| Crystal | System | Method | Remark | Result |
|---|---|---|---|---|
| a rearranged form of fluorinated monoclinic HfO2(-111), with F, after adsorbing 4.6 HF per nm² | 1.31 nm² cell | rev-vdW-DF2//r2SCAN+rVV10 | a rebuilt layer, which a real surface needn't reach | surface-modification-induced change in vacuum level relative to the electrostatic potential at the slab center -1.04 eV |
| hydroxylated wurtzite ZnO(10-10), with 3.0 terminal OH, 3.0 bridging OH and 3.0 H2O per nm² | C atom (in C2H3O2; bonded to 3 H and C) of reacted acetic acid (split into C2H3O2 (on Zn) and H (on O)), coverage 0.75 per nm² | PBEsol ΔSCF on r2SCAN+rVV10 geometries | other products may be lower | C 1s core-level binding energy (CLBE, from the surface's pre-adsorption vacuum level, aligned to one measured peak) 290.07 eV |
| reaction CuH* + H* → Cu* + H2* on Al/Cu-terminated η2-CuAl(001) (axes b < c < a) | - | rev-vdW-DF2 | the saddle is only one stage's, and another may be higher; DFT didn't follow the whole path | r(Cu···H) of the scissile bond in the transition structure 1.60 Å; H···H distance in the TS, forming bond 1.01 Å; ν_imag of the transition state (magnitude, slab frozen) 656 cm⁻¹; net Bader charge of the adsorbate at the transition state -0.90 e; ZPVE correction to the forward barrier height -0.05 eV |
| reaction Al(iPr-amd)Cl* → AlCl* + iPr-amd* on Al/Cu-terminated θ-CuAl2(101) | iPr-amd: N,N'-diisopropylacetamidinate | rev-vdW-DF2 | this method puts whole depositions too far uphill | reaction energy with each species adsorbed separately 0.42 eV |